Relaxed structures from a DFT study of SiH3N(CH3)2 adsorbed on Si-terminated PtSi(011) (axes b < a < c) precovered with 15.8 Si per nm²

They can include metastable forms and reference structures, such as a clean host or a free molecule. Learned potentials proposed many of the starting structures, and made any amorphous part.

A slab (C2H9NPt48Si74), relaxed in rev-vdW-DF2 with the first 48 atoms held:
134
Lattice="13.2958 0 0 -5.9615 11.8844 0 0 0 27.5" pbc="T T F"
Si 6.135 1.099 6
Si 12.101 1.52 6
Si 1.321 4.07 6
Si 7.286 4.491 6
Si -3.494 7.041 6
Si 2.472 7.462 6
Si 4.988 10.012 6
Si -2.342 10.433 6
Pt 3.877 0.831 6.859
Pt 8.06 2.352 6.859
Pt -0.938 3.802 6.859
Pt 3.245 5.323 6.859
Pt 7.544 6.773 6.859
Pt -1.569 8.294 6.859
Pt 2.729 9.744 6.859
Pt 6.912 11.265 6.859
Pt 10.164 0.376 7.21
Pt 1.167 1.826 7.21
Pt 5.35 3.347 7.21
Pt 9.648 4.797 7.21
Pt 0.535 6.318 7.21
Pt 4.834 7.768 7.21
Pt -4.279 9.289 7.21
Pt 0.019 10.739 7.21
Si 7.906 0.108 8.069
Si 10.422 2.658 8.069
Si 3.091 3.079 8.069
Si 5.607 5.629 8.069
Si -1.723 6.051 8.069
Si 0.793 8.601 8.069
Si 6.758 9.022 8.069
Si -4.021 11.572 8.069
Si 4.608 0.151 9.099
Si 7.124 2.701 9.099
Si -0.206 3.122 9.099
Si 2.31 5.672 9.099
Si 8.275 6.093 9.099
Si -2.505 8.643 9.099
Si 3.461 9.065 9.099
Si 5.977 11.615 9.099
Pt 0.567 0.984 9.958
Pt 4.866 2.433 9.958
Pt 9.049 3.955 9.958
Pt 0.051 5.405 9.958
Pt 4.234 6.926 9.958
Pt 8.533 8.376 9.958
Pt -0.58 9.897 9.958
Pt 3.719 11.347 9.958
Pt 6.955 0.437 10.282
Pt 11.155 1.954 10.325
Pt 2.106 3.399 10.281
Pt -2.696 6.373 10.288
Pt 1.515 7.911 10.331
Pt 5.81 9.335 10.289
Pt -3.303 10.861 10.299
Pt 6.34 4.919 10.357
Si 2.893 1.288 11.114
Si 8.897 1.696 11.088
Si -1.916 4.263 11.129
Si 4.065 4.662 11.076
Si -0.748 7.635 11.117
Si 7.732 10.61 11.086
Si 6.608 7.2 11.193
Si 1.782 10.192 11.179
Si -0.404 1.307 12.225
Si 0.712 4.709 12.24
Si 3.246 7.22 12.199
Si 9.286 7.651 12.222
Si -1.567 10.233 12.17
Si 4.397 10.608 12.217
Si 5.551 1.796 12.258
Si 8.067 4.299 12.271
Pt 5.223 8.396 13.005
Pt 0.365 11.432 12.985
Pt 10.614 0.994 13.126
Pt 1.5 2.617 13.13
Pt 10.045 5.522 13.144
Pt 0.963 6.964 13.124
Pt -3.822 9.95 13.098
Pt 3.591 0.545 13.298
Pt 7.88 1.956 13.254
Pt -1.218 3.494 13.34
Pt 3.076 5.016 13.251
Pt -1.709 8.026 13.303
Pt 6.704 10.885 13.273
Pt 5.914 4.014 13.424
Pt 2.543 9.393 13.437
Pt 7.403 6.545 13.5
Si 3.78 2.835 14.102
Si 1.263 0.301 14.162
Si 9.759 3.215 14.187
Si -1.003 5.811 14.214
Si 5.053 6.178 14.176
Si 7.602 8.831 14.212
Si 0.18 9.325 14.228
Si 2.724 11.713 14.248
Si -0.356 11.843 15.348
Si 4.241 8.764 15.353
Si 10.901 0.559 15.649
Si 0.945 2.109 15.643
Si -3.485 9.779 15.612
Si 7.319 1.579 15.725
Si 11.949 2.678 15.71
Si 10.123 5.558 15.717
Si 1.003 6.539 15.661
Si 6.018 10.305 15.691
Si 2.835 5.104 15.754
Si 3.296 0.062 15.854
Si 6.069 3.555 15.868
Si 8.121 6.852 15.895
Si -1.625 8.379 15.859
Si 1.932 8.755 15.984
Si 3.804 3.067 16.423
Si 4.443 6.687 16.453
Si 9.802 3.358 16.584
Si 0.018 9.931 16.686
Si 2.834 11.838 16.665
Si -1.108 6.271 16.81
Si 7.869 9.108 16.751
Si 6.453 5.614 16.902
Si 2.405 1.529 17.487
N 6.539 5.478 18.903
H 7.867 3.173 19.036
H 5.289 3.745 18.992
H 4.42 5.307 19.046
H 9.199 5.321 19.033
H 5.681 7.416 19.104
H 7.465 7.389 19.149
C 5.313 4.767 19.393
Si 8.016 4.567 19.509
C 6.558 6.863 19.474
H 5.319 4.737 20.494
H 6.524 6.811 20.573
H 7.889 4.652 20.996

A slab (C2H9NPt48Si74), relaxed in rev-vdW-DF2 with the first 48 atoms held:
134
Lattice="13.2958 0 0 -5.9615 11.8844 0 0 0 27.5" pbc="T T F"
Si 6.135 1.099 6
Si 12.101 1.52 6
Si 1.321 4.07 6
Si 7.286 4.491 6
Si -3.494 7.041 6
Si 2.472 7.462 6
Si 4.988 10.012 6
Si -2.342 10.433 6
Pt 3.877 0.831 6.859
Pt 8.06 2.352 6.859
Pt -0.938 3.802 6.859
Pt 3.245 5.323 6.859
Pt 7.544 6.773 6.859
Pt -1.569 8.294 6.859
Pt 2.729 9.744 6.859
Pt 6.912 11.265 6.859
Pt 10.164 0.376 7.21
Pt 1.167 1.826 7.21
Pt 5.35 3.347 7.21
Pt 9.648 4.797 7.21
Pt 0.535 6.318 7.21
Pt 4.834 7.768 7.21
Pt -4.279 9.289 7.21
Pt 0.019 10.739 7.21
Si 7.906 0.108 8.069
Si 10.422 2.658 8.069
Si 3.091 3.079 8.069
Si 5.607 5.629 8.069
Si -1.723 6.051 8.069
Si 0.793 8.601 8.069
Si 6.758 9.022 8.069
Si -4.021 11.572 8.069
Si 4.608 0.151 9.099
Si 7.124 2.701 9.099
Si -0.206 3.122 9.099
Si 2.31 5.672 9.099
Si 8.275 6.093 9.099
Si -2.505 8.643 9.099
Si 3.461 9.065 9.099
Si 5.977 11.615 9.099
Pt 0.567 0.984 9.958
Pt 4.866 2.433 9.958
Pt 9.049 3.955 9.958
Pt 0.051 5.405 9.958
Pt 4.234 6.926 9.958
Pt 8.533 8.376 9.958
Pt -0.58 9.897 9.958
Pt 3.719 11.347 9.958
Pt 6.952 0.436 10.308
Pt 11.153 1.955 10.273
Pt 2.109 3.391 10.282
Pt 6.353 4.929 10.307
Pt -2.703 6.365 10.279
Pt 1.539 7.889 10.295
Pt -3.324 10.865 10.299
Pt 5.826 9.372 10.39
Si 4.08 4.64 11.05
Si -0.728 7.617 11
Si 2.905 1.277 11.114
Si 8.891 1.697 11.117
Si -1.921 4.245 11.113
Si 1.768 10.197 11.13
Si 6.569 7.216 11.165
Si 7.731 10.642 11.264
Si -0.359 1.276 12.229
Si 0.757 4.673 12.209
Si 3.304 7.218 12.226
Si 9.188 7.64 12.197
Si -1.554 10.246 12.188
Si 4.426 10.571 12.227
Si 5.63 1.787 12.273
Si 8.028 4.299 12.264
Pt 10.631 0.959 12.978
Pt 1.566 2.579 13.096
Pt 10.02 5.503 13.115
Pt 0.995 6.936 13.061
Pt -1.781 7.916 13.07
Pt -3.864 9.914 13.062
Pt 0.409 11.482 13.145
Pt 3.162 4.953 13.248
Pt 5.193 8.484 13.23
Pt 3.617 0.51 13.278
Pt 8.018 2.019 13.347
Pt -1.161 3.461 13.299
Pt 2.457 9.392 13.334
Pt 7.305 6.489 13.41
Pt 5.981 3.852 13.715
Pt 6.767 11.009 13.662
Si 0.121 9.146 14.016
Si -0.957 5.8 14.127
Si 3.829 2.784 14.193
Si 9.902 3.288 14.206
Si 4.96 6.172 14.244
Si 2.734 11.691 14.195
Si 7.61 8.783 14.261
Si 1.357 0.48 14.388
Si 5.605 0.158 15.383
Si 11.292 0.354 15.401
Si -3.267 9.551 15.485
Si 1.101 2.81 15.646
Si 1.148 6.584 15.569
Si -1.249 2.571 15.686
Si 10.239 5.634 15.684
Si 4.486 8.5 15.661
Si 2.709 4.86 15.766
Si 8.138 6.668 15.815
Si 2.131 8.772 15.823
Si -2.68 11.773 15.828
Si 6.117 2.549 15.851
Si 8.422 2.028 15.99
Si 6.437 5.062 16.003
Si -1.178 8.601 16.029
Si 6.219 10.097 16.092
Si 3.248 11.723 16.499
Si 3.802 2.858 16.608
Si -0.959 6.325 16.704
Si 4.518 6.332 16.66
Si 0.446 10.188 16.705
Si 10.133 3.524 16.752
Si 8.161 8.823 16.775
Si 2.121 1.344 17.31
H 5.594 0.626 18.502
H 7.383 0.545 18.596
H -2.246 10.493 18.562
N 0.442 10.542 18.686
C 6.445 0.125 18.988
H 2.531 10.273 18.965
H 1.557 8.775 19.114
H -1.08 8.371 19.201
Si -1.141 9.849 19.316
C 1.592 9.848 19.349
H 6.392 0.285 20.076
H 1.536 9.992 20.44
H -1.144 10.273 20.748

A slab (C2H9NPt48Si74), relaxed in rev-vdW-DF2 with the first 48 atoms held:
134
Lattice="13.2958 0 0 -5.9615 11.8844 0 0 0 27.5" pbc="T T F"
Si 6.135 1.099 6
Si 12.101 1.52 6
Si 1.321 4.07 6
Si 7.286 4.491 6
Si -3.494 7.041 6
Si 2.472 7.462 6
Si 4.988 10.012 6
Si -2.342 10.433 6
Pt 3.877 0.831 6.859
Pt 8.06 2.352 6.859
Pt -0.938 3.802 6.859
Pt 3.245 5.323 6.859
Pt 7.544 6.773 6.859
Pt -1.569 8.294 6.859
Pt 2.729 9.744 6.859
Pt 6.912 11.265 6.859
Pt 10.164 0.376 7.21
Pt 1.167 1.826 7.21
Pt 5.35 3.347 7.21
Pt 9.648 4.797 7.21
Pt 0.535 6.318 7.21
Pt 4.834 7.768 7.21
Pt -4.279 9.289 7.21
Pt 0.019 10.739 7.21
Si 7.906 0.108 8.069
Si 10.422 2.658 8.069
Si 3.091 3.079 8.069
Si 5.607 5.629 8.069
Si -1.723 6.051 8.069
Si 0.793 8.601 8.069
Si 6.758 9.022 8.069
Si -4.021 11.572 8.069
Si 4.608 0.151 9.099
Si 7.124 2.701 9.099
Si -0.206 3.122 9.099
Si 2.31 5.672 9.099
Si 8.275 6.093 9.099
Si -2.505 8.643 9.099
Si 3.461 9.065 9.099
Si 5.977 11.615 9.099
Pt 0.567 0.984 9.958
Pt 4.866 2.433 9.958
Pt 9.049 3.955 9.958
Pt 0.051 5.405 9.958
Pt 4.234 6.926 9.958
Pt 8.533 8.376 9.958
Pt -0.58 9.897 9.958
Pt 3.719 11.347 9.958
Pt 6.954 0.437 10.282
Pt 11.157 1.955 10.326
Pt 2.106 3.399 10.283
Pt 6.337 4.916 10.349
Pt -2.695 6.373 10.29
Pt 1.515 7.91 10.329
Pt 5.808 9.337 10.29
Pt -3.304 10.86 10.302
Si 2.894 1.288 11.115
Si 8.898 1.696 11.086
Si -1.916 4.263 11.134
Si 4.065 4.661 11.076
Si -0.747 7.635 11.118
Si 7.731 10.609 11.088
Si 6.602 7.2 11.178
Si 1.781 10.192 11.177
Si -0.402 1.309 12.227
Si 0.714 4.706 12.24
Si 3.248 7.22 12.2
Si 9.292 7.652 12.218
Si -1.567 10.234 12.171
Si 4.398 10.609 12.218
Si 5.552 1.796 12.258
Si 8.072 4.295 12.269
Pt 5.222 8.4 13.014
Pt 0.366 11.433 12.986
Pt 10.615 0.996 13.126
Pt 1.504 2.616 13.133
Pt 10.049 5.517 13.145
Pt 0.963 6.963 13.12
Pt -3.822 9.949 13.109
Pt 3.593 0.545 13.3
Pt 7.882 1.955 13.254
Pt -1.215 3.491 13.346
Pt 3.078 5.016 13.253
Pt -1.709 8.026 13.304
Pt 6.704 10.888 13.274
Pt 5.917 4.015 13.416
Pt 2.542 9.393 13.431
Pt 7.402 6.545 13.463
Si 3.786 2.836 14.107
Si 1.266 0.301 14.163
Si 9.76 3.211 14.198
Si -1 5.81 14.215
Si 5.056 6.174 14.176
Si 7.596 8.828 14.205
Si 0.182 9.326 14.227
Si 2.726 11.712 14.246
Si 4.247 8.757 15.365
Si -0.347 11.845 15.352
Si 10.909 0.555 15.646
Si -3.484 9.786 15.624
Si 7.325 1.586 15.72
Si 0.956 2.105 15.65
Si -1.337 2.674 15.716
Si 10.142 5.549 15.72
Si 1.01 6.533 15.657
Si 6.026 10.299 15.699
Si 2.846 5.102 15.757
Si 8.145 6.858 15.839
Si 3.307 0.066 15.858
Si 6.086 3.573 15.866
Si -1.62 8.385 15.86
Si 1.936 8.748 15.974
Si 3.823 3.074 16.428
Si 4.461 6.675 16.458
Si 9.814 3.35 16.603
Si 0.032 9.931 16.688
Si 2.837 11.842 16.662
Si -1.1 6.28 16.814
Si 7.873 9.094 16.763
Si 6.492 5.645 16.886
Si 2.423 1.534 17.49
H 8.741 4.701 18.696
H 6.693 2.879 18.847
H 8.708 6.488 18.801
N 6.79 5.562 18.868
H 6.595 7.668 19.116
H 4.565 4.138 19.222
C 8.256 5.559 19.182
H 5.079 6.751 19.353
Si 6.017 4.023 19.506
C 6.162 6.749 19.536
H 8.4 5.505 20.273
H 6.363 6.707 20.618
H 6.29 4.063 20.972

A slab (Pt48Si73), relaxed in rev-vdW-DF2 with the first 48 atoms held:
121
Lattice="13.2958 0 0 -5.9615 11.8844 0 0 0 27.5" pbc="T T F"
Si 6.135 1.099 6
Si 12.101 1.52 6
Si 1.321 4.07 6
Si 7.286 4.491 6
Si -3.494 7.041 6
Si 2.472 7.462 6
Si 4.988 10.012 6
Si -2.342 10.433 6
Pt 3.877 0.831 6.859
Pt 8.06 2.352 6.859
Pt -0.938 3.802 6.859
Pt 3.245 5.323 6.859
Pt 7.544 6.773 6.859
Pt -1.569 8.294 6.859
Pt 2.729 9.744 6.859
Pt 6.912 11.265 6.859
Pt 10.164 0.376 7.21
Pt 1.167 1.826 7.21
Pt 5.35 3.347 7.21
Pt 9.648 4.797 7.21
Pt 0.535 6.318 7.21
Pt 4.834 7.768 7.21
Pt -4.279 9.289 7.21
Pt 0.019 10.739 7.21
Si 7.906 0.108 8.069
Si 10.422 2.658 8.069
Si 3.091 3.079 8.069
Si 5.607 5.629 8.069
Si -1.723 6.051 8.069
Si 0.793 8.601 8.069
Si 6.758 9.022 8.069
Si -4.021 11.572 8.069
Si 4.608 0.151 9.099
Si 7.124 2.701 9.099
Si -0.206 3.122 9.099
Si 2.31 5.672 9.099
Si 8.275 6.093 9.099
Si -2.505 8.643 9.099
Si 3.461 9.065 9.099
Si 5.977 11.615 9.099
Pt 0.567 0.984 9.958
Pt 4.866 2.433 9.958
Pt 9.049 3.955 9.958
Pt 0.051 5.405 9.958
Pt 4.234 6.926 9.958
Pt 8.533 8.376 9.958
Pt -0.58 9.897 9.958
Pt 3.719 11.347 9.958
Pt 6.951 0.448 10.291
Pt 11.162 1.949 10.316
Pt 2.114 3.41 10.296
Pt 6.334 4.913 10.328
Pt -2.693 6.374 10.29
Pt 1.52 7.899 10.32
Pt 5.806 9.341 10.316
Pt -3.301 10.863 10.294
Si 2.893 1.29 11.101
Si 8.907 1.692 11.092
Si -1.916 4.257 11.125
Si 4.08 4.655 11.107
Si -0.74 7.624 11.12
Si 1.764 10.197 11.118
Si 7.738 10.601 11.108
Si 6.578 7.203 11.161
Si -0.393 1.285 12.234
Si 0.718 4.68 12.24
Si 3.284 7.205 12.229
Si 9.282 7.631 12.211
Si -1.559 10.22 12.176
Si 4.395 10.587 12.219
Si 5.541 1.784 12.258
Si 8.088 4.276 12.265
Pt 0.359 11.452 13.007
Pt 10.612 0.971 13.103
Pt 1.518 2.6 13.133
Pt 10.058 5.506 13.138
Pt 0.961 6.923 13.107
Pt 5.196 8.426 13.135
Pt -3.823 9.918 13.077
Pt 3.58 0.512 13.263
Pt 7.89 1.957 13.256
Pt -1.218 3.459 13.323
Pt 5.908 3.999 13.339
Pt 3.087 5.001 13.281
Pt -1.707 8.006 13.305
Pt 2.479 9.386 13.297
Pt 6.715 10.87 13.304
Pt 7.382 6.519 13.384
Si 3.805 2.804 14.112
Si 1.276 0.279 14.174
Si 9.774 3.209 14.213
Si -0.997 5.78 14.212
Si 5.09 6.137 14.195
Si 7.618 8.771 14.201
Si 0.175 9.315 14.196
Si 2.713 11.685 14.211
Si -0.307 11.778 15.406
Si 10.934 0.5 15.612
Si 0.96 2.115 15.627
Si 1.118 6.459 15.627
Si 4.388 8.594 15.562
Si -3.423 9.663 15.6
Si 7.317 1.582 15.73
Si 11.947 2.641 15.716
Si 10.058 5.57 15.702
Si 6.071 10.248 15.738
Si 2.034 8.678 15.799
Si -2.642 11.864 15.816
Si 6.182 3.66 15.888
Si 2.98 5.082 15.852
Si 7.918 6.648 15.889
Si -1.54 8.29 15.895
Si 3.931 3.005 16.426
Si 4.775 6.472 16.518
Si 9.808 3.361 16.623
Si 2.858 11.8 16.616
Si -1.034 6.116 16.731
Si 7.906 8.949 16.684
Si 0.163 9.82 16.669
Si 2.451 1.491 17.435
Si 6.694 5.384 17.455
